Calculated properties

| Crystal | Space group | Case | Theory | Remark | Result | expt. |
|---|---|---|---|---|---|---|
| MgCuClBr3 | Cm | sheet, 2 layers | LDA | doubtful | work function 6.71 eV | - |
| Li4Ti2SiGeO10 | P-4m2 | - | r2SCAN | doubtful: it includes the strain energy of another functional's geometry | formation energy -2.75 eV atom⁻¹ | - |
| theta-Al2Cu | - | (101) face, 3.8 Å slab | EAM (force field) | - | specific surface energy 1.30 J/m^2 | - |
| Cd4S2SeTe | #6 | neutral Se on the Te site, 32 atoms per supercell, pure elements as reference | LDA | doubtful: it includes the strain energy of another functional's geometry | E_f -0.32 eV | - |
| SiGeO4 | #65 | (100) face, 6.1 Å slab | PBEsol | - | ionization potential (IP) 8.22 eV | - |
| ferroelectric orthorhombic hafnium oxide | - | (100) face, 10.4 Å slab | HSE06@PBE | - | computed band gap Eg 5.98 eV | bulk HfO2 (phase not stated): band gap 5.5 eV (approximate) |
| InGaSe2 | #156 | - | PBE+D3(BJ) | - | unit-cell edge length a 3.897 Å; c-axis lattice parameter 16.29 Å; mass per unit volume 5.310 g/cc; mean nearest-neighbour distance 2.572 Å; average interlayer distance d 8.143 Å | - |
| ThOs2B2 | Fddd | Ir substituting for Os, 25% Ir | LDA | - | average DOS within approximately ±0.4 eV of the Fermi level 0.437 states/eV per atom | - |
| 2H-tin disulfide | - | two-dimensional crystal, 4-layer-thick film | HSE06@PBE | - | ionization potential (IP) 7.17 eV | SnS2 (P-3m1): ionisation energy 6.44 eV (single crystal, 300 K, slight surface contamination, possible band bending, XPS) |
| MgZnO2 | P4/mmm | - | SevenNet-0 (machine-learned potential) | - | highest zone-center phonon frequency of the computed cell 458.3 cm⁻¹; E_mix (ref. ZnO and MgO, both Fm-3m) -11.21 meV atom⁻¹ | - |
| Hf2ZrNb2S10 | #8 | two-dimensional crystal, 2-layer-thick film | LDA | doubtful | average DOS within approximately ±0.2 eV of the Fermi level 0.347 states/eV per atom | - |
| hexagonal GST-147 | - | Pb substituting for Sb (site 2 of 2), 1 out of 16 | r2SCAN+rVV10 | doubtful: it includes the strain energy of another functional's geometry | ΔE_sub -0.53 eV | - |